[the study of doping limits (r²SCAN, against HSE06's band edges)] α-trizinc diphosphide: p-type doping limit relative to the valence band maximum = -0.04 eV, n-type doping limit below the CBM = 0.37 eV
[the study of doping limits (r²SCAN+rVV10, against HSE06's band edges)] Ca₂CuCd₂P₃ (P6₃/mmc): p-type doping limit relative to the valence band maximum = -0.40 eV, n-type doping limit below the CBM = 0.78 eV